crystal	space group	system	functional	result
cubic CaB₆	Pm3̄m	on the lattice of YB6	GGA-PBEsol	mean distance to the nearest neighbour 1.832 Å; mean distance from the Ca site to its 24 nearest neighbours 2.997 Å
YNiSb	F-43m	+3.6% biaxial strain in the (001) plane, other dimensions held	GGA-PBEsol	mean distance to the nearest neighbour 2.781 Å; shortest distance from Ni to its first shell of neighbours 2.781 Å; longest distance from Ni to its first shell of neighbours 2.781 Å
3C-SiC	-	+1% biaxial strain in the (001) plane, other dimensions held	GGA-PBEsol	mean distance to the nearest neighbour 1.902 Å; shortest distance from Si to its first shell of neighbours 1.902 Å; longest distance from Si to its first shell of neighbours 1.902 Å
AuCu3-type Pd₃La	-	-3.6% biaxial strain in the (001) plane, other dimensions held	GGA-PBEsol	mean distance to the nearest neighbour 2.829 Å; shortest distance from Pd to its first shell of neighbours 2.829 Å; longest distance from Pd to its first shell of neighbours 2.883 Å